DFT results

ZrTi5C6 (No. 12) by DFT-r2SCAN → nearest neighbours (Ti–C) 2.14 Å, nearest neighbours (Zr–C) 2.25 Å
FeNi12Cu3 (No. 123) by DFT-r2SCAN → net magnetic moment 0.6 μB per atom
Ba2MgPt (No. 156) by r²SCAN+rVV10 → mean Bader charge (Ba) 0.74 e, mean Bader charge (Mg) 0.90 e, mean Bader charge (Pt) -2.38 e
C10H14ClMnN5O5 (No. 2) by r²SCAN+rVV10 → electron mass (at 4° from b) 1.9 m_e, electron mass (at 10° from a) 24 m_e
SrAg3Ga9 (C2/m) by DFT-r2SCAN → resistivity times mean free path along worst axis 19.7 ×10⁻¹⁶ Ω m²
KAmPO4 (No. 62) by DFT-r2SCAN → net magnetic moment 0.0 μB per atom
C13H14Co (No. 7) by r²SCAN+rVV10 shifted to the HSE06 gap → theoretical onset above band gap 1.08 eV, onset of direct absorption at 10 per μm 3.49 eV, direct absorption at 589 nm 0.00 per μm, efficiency of an ideal solar cell 0.5 μm thick by direct absorption 2.1 %
La7PtCl12 (No. 148) by r²SCAN+rVV10 → electrons per atom (filled shells, Cl 3p) 5.4, band centre from the Fermi level (filled shells, Cl 3p) -5.84 eV
PuMo2Si2C (No. 123) by DFT-r2SCAN → colour CIELAB (L*) 77, colour CIELAB (a*) -1, colour CIELAB (b*) 2, colour CIELAB (C*) 2
Pu7AsCl12 (No. 148) by r²SCAN+U → states at the Fermi level per eV per atom of its element (Pu 6d) 0.074, states at the Fermi level per eV per atom of its element (Pu 5f) 0.92, states at the Fermi level per eV per atom of its element (As 4s) 0.001, states at the Fermi level per eV per atom of its element (As 4p) 0.071, states at the Fermi level per eV per atom of its element (Cl 3p) 0.016
Eu5Rh2 (No. 15) by DFT-r2SCAN → elastic constant (C46) -0.5 GPa
Li8NpO6 (No. 148) by DFT-HSE06 → theoretical least direct gap 3.77 eV
LaY4Rh5 (P4/mmm) by DFT-r2SCAN → interband ε2 (0.5 eV) 73, interband ε2 (0.75 eV) 44, interband ε2 (1 eV) 33, interband ε2 (1.25 eV) 23, interband ε2 (1.5 eV) 16, interband ε2 (2 eV) 10
Mg2RhGa6 (No. 164) by DFT-r2SCAN → reflectance (450 nm) 61 %, reflectance (550 nm) 65 %, reflectance (633 nm) 64 %, reflectance (650 nm) 65 %
Ca3AuSb (No. 11) by r²SCAN+rVV10 → nearest neighbours (Au–Au) 2.79 Å, nearest neighbours (Ca–Au) 2.85 Å, nearest neighbours (Ca–Sb) 3.17 Å
Li4YNp3Se8 (No. 166) by DFT-r2SCAN → hole mass (in the ab plane) 1.0 m_e, hole mass (along c) 14 m_e
Ca2YPaN4 (No. 10) by DFT-r2SCAN → electron mass (at 3° from [101]) 0.38 m_e, electron mass (along b) 0.45 m_e, electron mass (at 3° from [10−1]) 1.8 m_e
AgTe2S (No. 8) by r²SCAN+rVV10 → elastic constant (C11) 41.8 GPa, elastic constant (C12) 25.4 GPa, elastic constant (C13) 27.5 GPa, elastic constant (C22) 87.5 GPa, elastic constant (C23) 37.6 GPa, elastic constant (C33) 57.5 GPa
La5Co2Cu (No. 140) by DFT-r2SCAN → largest spin moment within a sphere 0.98 μB, best other order less best altermagnet -4.3 meV per magnetic atom
YIn4 (No. 74) by DFT-r2SCAN → interband ε2 (0.5 eV) 141, interband ε2 (0.75 eV) 114, interband ε2 (1 eV) 69, interband ε2 (1.25 eV) 50, interband ε2 (1.5 eV) 45, interband ε2 (2 eV) 29
C24H30Cl4N4O2 (No. 2) by r²SCAN+rVV10 → distance to the next valence band 0.30 eV
CoGaSn2Te (No. 123) by DFT-r2SCAN → permittivity at 633 nm (ε1) 28, permittivity at 633 nm (ε2) 32
Ca2Ag5F12 (No. 2) by DFT-r2SCAN → magnetisation 0.043 T
Li4Y3US8 (No. 166) by DFT-r2SCAN → states at the Fermi level per eV per atom of its element (Y 4d) 0.031, states at the Fermi level per eV per atom of its element (U 6d) 0.032, states at the Fermi level per eV per atom of its element (U 5f) 0.50, states at the Fermi level per eV per atom of its element (S 3p) 0.011